First-principles data

## CdMn3Se2Te2 (R3m), at 1.5 GPa
PBEsol results
remark: not the ground state
electronic DOS in a window of about ±0.2 eV centered on the Fermi energy: 0.418 states/eV per atom
spin polarisation of the electronic states near the Fermi level: -48.50 %
highest spin moment of any atom: 4.302 μB